With r2SCAN, we obtain for Mg2MnPd6 (space group Pnma) a formation enthalpy of -0.5 eV per atom.
Calculations on Pb2Pd3P (space group P4132) with r2SCAN yield a formation enthalpy of -0.3 eV per atom.
Calculations on TiLuSbO6 (space group P312) with r2SCAN yield a formation enthalpy of -2.8 eV per atom.
Calculations on MoUO5 (space group Pcca) with r2SCAN+U yield a formation enthalpy of -2.8 eV per atom.